Simulation summary

Within r²SCAN with HSE06 band edges, a copper interstitial (Cu_i) in frankdicksonite (barium difluoride) is found to have an emission width at 300 K (electron capture at charge +2) of 0.87 eV.

A substitutional chlorine impurity at the oxygen site (Cl_O) in wolframite-type zinc tungsten oxide (at (x, y, z) = (0.24, 0.12, 0.6), Wyckoff 4g) was studied in r²SCAN with HSE06 band edges, where its emission width at 300 K (hole capture at charge 0) equals 0.60 eV.

A substitutional niobium impurity at the aluminum site (Nb_Al) in alpha-aluminum(III) oxide (space group R-3c, No. 167) was studied in DD-RSH-CAM, where its emission width at 300 K (electron capture at charge +2) equals 0.86 eV.

Within r²SCAN with HSE06 band edges, a vacancy on the sulfur sublattice (V_S) in orthorhombic ZnMg2SeS2 (space group Cmc2_1, No. 36) is found to have an emission width at 300 K (hole capture at charge +1) of 0.60 eV.

Within r²SCAN with HSE06 band edges, V on Ge's site in Sr2Ge3O8 (space group C2/m) (site 4h at 0 0.26 0.5) is found to have an emission width at 300 K (electron capture at charge +1) of 0.66 eV.

Within r²SCAN with HSE06 band edges, Zr on Y's site in Cs3Y(PO4)2 (space group P21) (site 2a at 0.16 0.15 0.66) is found to have an emission width at 300 K (hole capture at charge 0) of 0.83 eV.

Within r²SCAN with HSE06 band edges, Ba vacancy in BaZn2(PO4)2 (space group P21/c) (remark: further charges may be stable) is found to have an emission width at 300 K (electron capture at charge -1) of 0.79 eV.

A substitutional phosphorus impurity at the silicon site (P_Si) in thortveitite (scandium pyrosilicate) was studied in r²SCAN with HSE06 band edges, where its emission width at 300 K (hole capture at charge 0) equals 0.69 eV.